Calculated properties

1. CaMg$_9$Ni$_3$ [C2/m]: DFT (r2SCAN) states at the Fermi level 0.49 per eV per atom
2. Au$_3$Mn$_2$ [C2/m]: DFT (r2SCAN) states at the Fermi level 0.29 per eV per atom
3. GaMg$_2$Pd$_3$ [Cmmm]: DFT (r2SCAN) states at the Fermi level 0.38 per eV per atom
4. Zr2NiAs2 [P63/mmc]: DFT (r2SCAN) states at the Fermi level 0.16 per eV per atom
5. Zr2B [C2/m]: DFT (r2SCAN) states at the Fermi level 0.40 per eV per atom
6. AgIn$_2$Ti [P4/mmm]: DFT (r2SCAN) states at the Fermi level 0.43 per eV per atom
7. GeLaPt$_3$ [P4mm]: DFT (r2SCAN) states at the Fermi level 0.62 per eV per atom
8. Ti2CoCu [Fm-3m]: DFT (r2SCAN) states at the Fermi level 0.44 per eV per atom
9. Rb2Cr3MoF12 [C2/m]: r2SCAN+U states at the Fermi level 0.052 per eV per atom
10. AuIn$_{12}$La$_4$ [Im$\bar{3}$m]: DFT (r2SCAN) states at the Fermi level 0.43 per eV per atom
11. FeMnRu$_2$ [P4/mmm]: DFT (r2SCAN) states at the Fermi level 0.71 per eV per atom
12. Bi$_2$In$_6$Sn [C2/m]: r2SCAN+rVV10 states at the Fermi level 0.44 per eV per atom
13. Bi$_2$NiY$_6$ [P$\bar{6}$2m]: r2SCAN+rVV10 states at the Fermi level 0.55 per eV per atom
14. Co$_3$Fe$_2$ [I4/mmm]: DFT (r2SCAN) states at the Fermi level 0.42 per eV per atom
15. Ce$_2$LaS$_4$Y [P2/m]: DFT (r2SCAN) states at the Fermi level 0.70 per eV per atom
16. C$_2$Nd$_2$W [P4$_2$/mnm]: DFT (r2SCAN) states at the Fermi level 0.46 per eV per atom
17. Ba$_3$Ni$_2$Zn$_4$ [C2/m]: DFT (r2SCAN) states at the Fermi level 0.69 per eV per atom
18. PrPdSb2 [P4/nmm]: r2SCAN+rVV10 states at the Fermi level 0.62 per eV per atom
19. MgPd$_4$Pt$_3$ [C2/m]: DFT (r2SCAN) states at the Fermi level 1.35 per eV per atom
20. FeP$_6$Rh [C2/m]: DFT (r2SCAN) states at the Fermi level 0.082 per eV per atom
21. RhRu$_6$V$_5$ [Immm]: DFT (r2SCAN) states at the Fermi level 0.81 per eV per atom
22. Ba3In9Bi2 [Immm]: DFT (r2SCAN) states at the Fermi level 0.44 per eV per atom
23. Al$_4$GdMo$_2$ [I4/mmm]: DFT (r2SCAN) states at the Fermi level 0.49 per eV per atom
24. AgIn$_3$La$_{12}$ [P4/mmm]: DFT (r2SCAN) states at the Fermi level 1.16 per eV per atom